1. Ni6Fe5Ge (space group Immm): GGA-PBEsol lowest optical phonon frequency at Γ (imaginary shown as negative) 125.9 cm⁻¹
2. Al2ZnW (space group I-4m2): GGA-PBEsol lowest optical phonon frequency at Γ (imaginary shown as negative) 136.5 cm⁻¹
3. Al3Zn2 (space group P-3m1): PET-OMAD-S (machine-learned potential) lowest optical phonon frequency at Γ (imaginary shown as negative) 46.17 cm⁻¹
4. Sc6Ge2PTe3 (space group C2/m): GGA-PBEsol lowest optical phonon frequency at Γ (imaginary shown as negative) 85.59 cm⁻¹
5. CuPt4 (space group I4/m): MACE-MPA-0 (machine-learned potential) lowest optical phonon frequency at Γ (imaginary shown as negative) 82.43 cm⁻¹
6. AlAg7 (space group I4/mmm): EAM (force field) lowest optical phonon frequency at Γ (imaginary shown as negative) 76.19 cm⁻¹
7. Sn4InCu2Au (space group P-3m1): GGA-PBEsol lowest optical phonon frequency at Γ (imaginary shown as negative) 48.37 cm⁻¹
8. RuNb5 (space group P4/mmm): GGA-PBEsol lowest optical phonon frequency at Γ (imaginary shown as negative) 78.90 cm⁻¹
9. Zn3Au3Ti (space group R-3): GGA-PBEsol lowest optical phonon frequency at Γ (imaginary shown as negative) 47.58 cm⁻¹
10. GaFe2Ti3 (space group P4/mmm): SevenNet-0 (machine-learned potential) lowest optical phonon frequency at Γ (imaginary shown as negative) 59.50 cm⁻¹
11. Fe3Ni5 (space group R3m): PET-OMat-S (machine-learned potential) lowest optical phonon frequency at Γ (imaginary shown as negative) 20.39 cm⁻¹
12. La5As4Bi (space group R-3m): PET-OMat-S (machine-learned potential) lowest optical phonon frequency at Γ (imaginary shown as negative) 44.57 cm⁻¹
13. Al4Ta2Zr (space group I4/mmm): EAM (force field) lowest optical phonon frequency at Γ (imaginary shown as negative) 57.05 cm⁻¹
14. Sn3AuSb (space group P21/c): GGA-PBEsol lowest optical phonon frequency at Γ (imaginary shown as negative) 19.54 cm⁻¹
15. TaLaN2O (space group P21/m): MACE-MPA-0 (machine-learned potential) lowest optical phonon frequency at Γ (imaginary shown as negative) 49.11 cm⁻¹
16. Sn2La2Sr (space group P4/mbm): MACE-MPA-0 (machine-learned potential) lowest optical phonon frequency at Γ (imaginary shown as negative) 36.43 cm⁻¹
17. SnGeSb4Te8 (space group Pm): SevenNet-l3i5+D3(BJ) (machine-learned potential) lowest optical phonon frequency at Γ (imaginary shown as negative) 37.28 cm⁻¹
18. Sr3Al2O6 (space group I4/mmm): GGA-PBEsol lowest optical phonon frequency at Γ (imaginary shown as negative) 98.66 cm⁻¹
19. Hf5C4N (space group Immm): PET-OMat-S (machine-learned potential) lowest optical phonon frequency at Γ (imaginary shown as negative) 98.93 cm⁻¹
20. Ga2Y2Se (space group R-3m): SevenNet-0 (machine-learned potential) lowest optical phonon frequency at Γ (imaginary shown as negative) 81.28 cm⁻¹
21. MnTaTe2 (space group P21/c): r2SCAN+D3(BJ) lowest optical phonon frequency at Γ (imaginary shown as negative) 66.92 cm⁻¹
22. AuNiPt4 (space group P4/mmm): PET-OMat-S (machine-learned potential) lowest optical phonon frequency at Γ (imaginary shown as negative) 50.03 cm⁻¹
23. Zn2Cu2MgSr (space group P-3m1): SevenNet-0 (machine-learned potential) lowest optical phonon frequency at Γ (imaginary shown as negative) 56.19 cm⁻¹
24. Ag2SiTe3 (space group Cmc21): GGA-PBEsol lowest optical phonon frequency at Γ (imaginary shown as negative) 23.36 cm⁻¹
25. CsNa2F3 (space group Immm): SevenNet-l3i5 (machine-learned potential) lowest optical phonon frequency at Γ (imaginary shown as negative) 61.43 cm⁻¹
26. AlMn3V2 (space group P4/mmm): GGA-PBEsol lowest optical phonon frequency at Γ (imaginary shown as negative) 131.4 cm⁻¹
27. Cu2SiSSe2 (space group Cmc21): GGA-PBEsol lowest optical phonon frequency at Γ (imaginary shown as negative) 54.22 cm⁻¹
28. Sr2PdAg (space group P4/mmm): PET-OMAD-S (machine-learned potential) lowest optical phonon frequency at Γ (imaginary shown as negative) 65.33 cm⁻¹
29. CuAg7 (space group Cmmm): PET-OMat-S (machine-learned potential) lowest optical phonon frequency at Γ (imaginary shown as negative) 46.58 cm⁻¹
30. HfZrCu6 (space group R-3): MACE-MPA-0 (machine-learned potential) lowest optical phonon frequency at Γ (imaginary shown as negative) 59.94 cm⁻¹
31. NbTiHfN3 (space group P3m1): MACE-MPA-0 (machine-learned potential) lowest optical phonon frequency at Γ (imaginary shown as negative) 98.28 cm⁻¹
32. Sc4ZnC2Bi (space group P-6m2): GGA-PBEsol lowest optical phonon frequency at Γ (imaginary shown as negative) 50.27 cm⁻¹